an NbOI2-type monolayer of NbOBr2, at +2% biaxial strain, relaxed from a polar start | LDA (remark: not checked against measurements) | 2D stress along the metal-oxygen chain axis (positive if tensile) 2.32 N/m | 2D stress along the halogen-bridged axis (positive if tensile) 1.42 N/m